B1 TiC: theory against experiment

C12
- calculated, DFT-HSE06: 138 GPa
- calculated, HSEsol: 140 GPa
- calculated, WC: 124.8 GPa
- calculated, DFT (LDA): 129.7 GPa
- calculated, CHGNet 0.3.0 (machine-learned potential): 190.8 GPa
- calculated, PBE+D3: 118 GPa
- calculated, PBE0: 137 GPa
- calculated, LAK: 123.9 GPa
- calculated, r2SCAN0: 143 GPa
- calculated, MS2: 120 GPa
- calculated, DFT-r2SCAN: 129 GPa
- calculated, DFT-PBE: 121 GPa
- calculated, vdW-DF-cx: 119 GPa
- calculated, PBE+SOC: 121 GPa
- lab: 110 GPa (single crystal)
- lab: 113 GPa (NaCl structure)